Calculated properties

Task: estimate the HSE06 with spin-orbit coupling result for trigonal HgW2S4 in P-3m1.
Answer: excess of the least direct gap over the band gap by HSE06 with spin-orbit coupling 0.00 eV and narrowing of HSE06's band gap by spin-orbit coupling 0.00 eV

Task: estimate the r²SCAN+rVV10 result for the (110) surface of orthorhombic Ga6Te5Se in Cmc2_1.
Answer: surface energy 0.71 J/m2

Q: What does r2SCAN give for tetragonal WMnIr2 in P4/mmm?
A: The spin polarisation of the current, negative for the minority spin is 0.00 %, the lowest plasma frequency of any direction is 4.80 eV, the highest plasma frequency of any direction is 5.66 eV, the resistivity times mean free path is 9.6 10⁻¹⁶ Ω m², the resistivity times mean free path, along the best axis is 9.0 10⁻¹⁶ Ω m² and the resistivity times mean free path, along the worst axis is 11.0 10⁻¹⁶ Ω m².

Task: estimate the r2SCAN result for tetragonal Sr29La2O32 in I4/mmm.
Answer: bulk modulus 91 GPa

Task: estimate the r2SCAN result for tetragonal RhPdGa2 in P4/mmm.
Answer: volume 14.1 Å³/atom

Q: What does r²SCANh give for triclinic Cd3Zn7Al4Se15 in P1?
A: The net magnetic moment is 0.00 μB/atom.

Q: What does r²SCAN+rVV10 give for tetragonal HgBeTe2 in P4_2/m?
A: The bulk modulus is 12 GPa.

Task: estimate the r²SCAN+rVV10 result for orthorhombic MgSnN2 in Pna2_1.
Answer: density 5.13 g/cm³, energy above competing phases -141 meV/atom and cohesive energy 4.28 eV/atom

Task: estimate the r²SCAN+U+rVV10 result for monoclinic Cu2TiSi4O12 in C2/m.
Answer: exfoliation energy 15.2 meV/Å² and exfoliation energy without the dispersion term 2.9 meV/Å²

Q: What does r2SCAN give for tetragonal Li2GaAlGe2 in P-4m2?
A: The net magnetic moment is 0.00 μB/atom.

Task: estimate the the study of doping limits (r²SCAN, against HSE06's band edges) result for 2H delafossite AgAlO2.
Answer: n-type doping limit below the conduction-band bottom 0.55 eV and p-type doping limit above the valence-band top -0.61 eV

Q: What does r2SCAN give for Y2RhIrW2O12 in Pc?
A: The volume is 11.8 Å³/atom.

Q: What does r2SCAN give for monoclinic SrAl2O(BO3)2 in P2_1/m?
A: The net magnetic moment is 0.00 μB/atom.

Q: What does r2SCAN give for Tl2Si3O7 in P-421m?
A: The bulk modulus is 54 GPa.

Q: What does HSE06+D3 give for InSBr in R3m?
A: The calculated band gap is 2.29 eV.

Task: estimate the r2SCAN result for ScZrMnAl3 in P-3m1.
Answer: formation energy -0.52 eV/atom

Q: What does HSE06 give for LiCu3AlSbO6 in C2/c?
A: The calculated band gap is 2.50 eV.

Q: What does r²SCAN+rVV10 give for orthorhombic Ge7SiO16 in Cmmm?
A: The mean electron effective mass is 0.30 m_e.

Q: What does r2SCAN give for the (310) surface of Th3P4-type Zr3N4 (remark: may be polar)?
A: The surface energy is 2.29 J/m2.

Task: estimate the r²SCAN+rVV10 result for orthorhombic Ba7Ag8C32 in Pmmm.
Answer: bulk modulus 79 GPa

Q: What does r2SCAN give for AlSi2C2N in Pmn21?
A: The calculated band gap is 1.78 eV.

Q: What does r2SCAN give for rhombohedral RbBaZrNbO6 in R-3m?
A: The density is 5.94 g/cm³, the energy above competing phases is -2 meV/atom and the cohesive energy is 6.37 eV/atom.

Q: What does r2SCAN give for monoclinic Li8Sr3Ca3Si4N12 in P2?
A: The formation energy is -1.12 eV/atom.

Task: estimate the r2SCAN result for B1 CaO.
Answer: electronic permittivity behind the polarons 3.52, static permittivity behind the polarons 14.0 and mean energy of the longitudinal polar phonons 70 meV

Task: estimate the r2SCAN result for rhombohedral LuTa4Re3Os2 in R-3m (species: O2).
Answer: energy given off on taking up O2 11.81 eV per molecule and mass that the first step takes up as O2 0.4 %

Q: What does HSE06 give for hexagonal TlIn2GaO5 in P6_3/mmc?
A: The calculated band gap is 2.04 eV.

Q: What does r2SCAN give for cubic Mg4Al6O12S in I-43m?
A: The density is 2.57 g/cm³, the energy above competing phases is 44 meV/atom and the cohesive energy is 5.92 eV/atom.

Q: What does r²SCAN+rVV10 give for tetragonal Cu3PTe4 in I-42m?
A: The net magnetic moment is 0.00 μB/atom.

Q: What does r²SCAN+rVV10 give for KPtCu in P4/nmm?
A: The net magnetic moment is 0.00 μB/atom.

Task: estimate the r2SCAN result for orthorhombic Hf3N4 in Pnma.
Answer: formation energy -1.79 eV/atom

Task: estimate the r2SCAN result for a neutral Al-site vacancy (V_Al) in hexagonal AlNbN2 in P6_3/mmc (Al-rich).
Answer: formation energy 2.83 eV

Task: estimate the r2SCAN result for the (0001) surface of trigonal NiPt2 in P-3m1.
Answer: work function 5.22 eV